## interstitial H in amorphous In-Ga oxide (In:Ga = 2:1), charge -1, with H bonded to Ga at 1.68 Å, In at 1.90 Å, and 2.30 Å from the nearest O
r²SCAN results
remark: a learned potential made the glass; this method's wavenumbers just missed their lab check
highest harmonic wavenumber of H: 1508 cm-1
Bader charge of H: -0.40 e

## an SnS-type monolayer of SnTe, at +2% strain along the armchair axis with the other axis held, uniform polarization reversal at fixed lattice
GGA-PBEsol results
remark: not checked against measurements
switching barrier: 0.93 meV per 4-atom cell

## amorphous multicomponent oxide with In, Ga and Zn cations in a mole ratio of 3:1:1, In atom (with a share of the trapped electrons; neighbours O at 2.08, 2.16 and 2.18 Å; nearest metal Ga at 2.69 Å; 3.93 Å from the defect) at interstitial H (charge -1; as a hydroxyl; nearest metals In at 2.4 Å, In at 2.5 Å, In at 2.9 Å, Ga at 2.9 Å and Ga at 3.3 Å)
LAK ΔSCF on r2SCAN geometries results
remark: not checked against measurements; a learned potential made the glass; metals trap two of the electrons, and in HSE06 such forms are almost never as stable as charge +1; without the cell's charged background, about 0.2 eV higher per unit of positive charge
core-level In 3d binding-energy shift (relative to its element's mean in the defect-free film): -0.53 eV

## ferroelectric orthorhombic HfO2, molybdenum interstitial (Mo_i)
HSE results
remark: a lower state may be missing; this method missed its lab check on levels
zero phonon line (hole capture at charge +1): 3.43 eV
relaxation energy (hole capture at charge +1): 0.90 eV
mean phonon energy (hole capture at charge +1): 57 meV
classical barrier to nonradiative capture (hole capture at charge +1): 1.78 eV
emission peak if radiative (hole capture at charge +1): 2.53 eV
emission width at 300 K (hole capture at charge +1): 0.60 eV

## amorphous-phase Al2O3, reaction Al-O + HCl → Al-Cl + H-O of one molecule with one Al-O bond, product, from one representative scissile bond (1.79 Å) with the attacked Al centre bound to 4 O and the leaving-group O bound to 3 Al at 125° and 134° to the scissile bond
r2SCAN+rVV10 results
remark: a learned potential made the glass; other bonds change too; the molecule falls apart with no barrier
Bader charge of the attacked Al: 2.48 e
Bader charge of the leaving O: -1.54 e
Bader charge of the molecule's Cl: -0.84 e
Bader charge of the transferred H: 0.65 e

## interfacial F in the Rh(111)/N-TaN(0001) coincidence interface (N-terminated TaN, WC structure type), solute coverage 1 atom per 1.00 nm², 16:13 coincidence cell, 13.9° rotation, TaN strained 1.5% and 1.5%
r²SCAN results
remark: this method missed its lab check; an idealized interface, with no sites tried inside the TaN; the fracture surfaces are metastable; the host has moments that may be an artifact
Rice-Wang change in the work of separation per solute atom (negative if embrittling) (solute on the TaN fracture surface): -4.82 eV
change in the work of separation per area (solute on the TaN fracture surface): -0.77 J/m²

## gas-phase dissociative ionization e⁻ + In(OMe)2 → In(OMe)⁺ + OCH3 + 2 e⁻
r2SCAN-D4//ωB97X-D3(BJ) results
remark: not checked against measurements
thermochemical threshold energy at 0 K: 9.43 eV

## monoclinic ZrO2 in P21/c, copper on the zirconium site (CuZr), spin-1/2 center with charge 0 and roughly C1 symmetry
DD-PBE0 on HSE06 geometries results
net spin on all the Cu atoms: 0.00 electrons
net spin on all the O atoms: 1.03 electrons
net spin on all the Zr atoms: -0.03 electrons